With r²SCAN+rVV10, we obtain for a top Si atom (originally bonded to 3 O and 1 F) carrying 1 H (the surface has 1 F fewer) on non-crystalline SiO2 with 4.1 F atoms per square nanometre (surface unit cell of 1.45 nm²) (remark: one patch of a glass that a learned potential made) a Bader partial charge on the silicon atom of 3.24 e, a distance the Si atom is displaced outwards of 0.03 Å, a shortest Si–surface bond length of 1.62 Å and a number of surface atoms still bonded to the Si atom of 3.
With r²SCAN+rVV10, we obtain for a top Si atom (originally bonded to 3 N and 1 F) carrying 1 H (the surface has 1 F fewer) on β-Si3N4(0001) with 6.0 F and 6.0 NH per nm² (1.50 nm² cell) a Bader partial charge on the silicon atom of 3.13 e, a distance the Si atom is displaced outwards of 0.03 Å, a shortest Si–surface bond length of 1.71 Å and a number of surface atoms still bonded to the Si atom of 3.
Calculations on Si incorporated on the Cu sublattice (SiCu) in cuprite (Cu2O) with DFT-r2SCAN yield a Bader charge on Si for defect charge state q = +1 of 1.59 e.
Calculations on interstitial Si in zinc-blende CdS (space group F-43m) with DFT-r2SCAN (remark: the guest may have taken a host atom's site) yield a Bader charge on Si for defect charge state q = +4 of 2.67 e and a Bader charge on Si for defect charge state q = +2 of 1.78 e.
With LAK, we obtain for silicon substituted for ruthenium in a stack of amorphous SiO2 sandwiched between Ru(0001) electrodes with 1.1 extra oxygen atoms per square nanometer (topmost electrode plane facing the oxide at interface 1, 1 O + 9 Ru ligands, N_s = 10.5×10¹³ cm⁻²) (remark: one site in one model) a QTAIM atomic charge of Si of 0.17 e.
Calculations on the Si interstitial (Si_i) in ordered Ga0.125Al0.875N (space group Cm) (ordered alloy) with DFT-r2SCAN (remark: may be far off, from a poor partition) yield a Bader charge on Si for defect charge state q = +4 of 3.18 e, a Bader charge on Si for defect charge state q = +2 of 1.51 e, a Bader charge on Si for defect charge state q = 0 of 1.25 e, a Bader charge on Si for defect charge state q = -1 of -0.05 e and a Bader charge on Si for defect charge state q = -2 of -0.67 e.
Calculations on the reaction Si (adatom) + In (top layer) → Si (top layer) + In (adatom) (incorporation of an adatom) on clean InP (110) facet (surface cell area 1.47 nm²) with r²SCAN+rVV10 yield a Bader charge of the Si atom (as an adatom) of 0.37 e and a Bader charge of the Si atom (in the top layer) of 1.25 e.
With LAK, we obtain for Si on Ti's site in a stack of monoclinic HfO2(010) between TiN(001) electrodes with 3.7 more O per nm² (topmost electrode plane facing the oxide at interface 1, 5 N + 1 O ligands, N_s = 9.4×10¹³ cm⁻²) (remark: one site in one model) a QTAIM atomic charge of Si of 3.18 e.
Calculations on Si incorporated on the Be sublattice (SiBe) in wurtzite BeO (space group P63mc) with DFT-r2SCAN yield a Bader charge on Si for defect charge state q = +2 of 3.32 e, a Bader charge on Si for defect charge state q = 0 of 1.84 e, a Bader charge on Si for defect charge state q = -2 of 0.24 e, a Bader charge on Si for defect charge state q = -3 of -0.52 e and a Bader charge on Si for defect charge state q = -4 of -1.25 e.
Calculations on Si incorporated on the Y sublattice (SiY) in YAG (Y3Al5O12) (space group Ia-3d) with DFT-r2SCAN yield a Bader charge on Si for defect charge state q = +1 of 3.26 e, a Bader charge on Si for defect charge state q = 0 of 2.42 e and a Bader charge on Si for defect charge state q = -1 of 1.66 e.
With r²SCAN+rVV10, we obtain for Si on Se's site in wurtzite CdSe (space group P63mc) (remark: this charge state isn't settled) a Bader charge on Si for defect charge state q = 0 of -0.23 e.